{"compound": "P63/mmc Os(0001) on R-3c PrAlO3(10-11), fit 2", "method": "r²SCAN+rVV10", "minimum distance across the interface d_min [angstrom]": 2.13, "interface dipole barrier [eV]": 1.81}
{"compound": "Fm-3m Pt(100) on I4/mmm Na4OI2(001), fit 2", "method": "r²SCAN+rVV10", "minimum distance across the interface d_min [angstrom]": 2.76, "interface dipole barrier [eV]": 2.47}
{"compound": "Zr5Ge3(10-10)/CdGeAs2(110)", "method": "r²SCAN+rVV10", "minimum distance across the interface d_min [angstrom]": 2.51, "interface dipole barrier [eV]": -0.853}
{"compound": "P63/mmc Mg(0001) on Fm-3m Na2S(111)", "method": "r²SCAN+rVV10", "minimum distance across the interface d_min [angstrom]": 2.60, "interface dipole barrier [eV]": 1.42}
{"compound": "I-42d CuBSe2(101) on R3c BiAlO3(11-20)", "method": "r²SCAN+rVV10", "minimum distance across the interface d_min [angstrom]": 1.35}
{"compound": "Cu3NbSe4(100)/Cu3VSe4(100)", "method": "r²SCAN+rVV10", "minimum distance across the interface d_min [angstrom]": 2.38}
{"compound": "CuS(0001)/SiSe2(100)", "method": "r²SCAN+rVV10", "minimum distance across the interface d_min [angstrom]": 2.60}
{"compound": "P-6m2 MoP(10-10) on Pmn21 Cu2ZnSiS4(110)", "method": "r²SCAN+rVV10", "minimum distance across the interface d_min [angstrom]": 2.24, "interface dipole barrier [eV]": 0.664}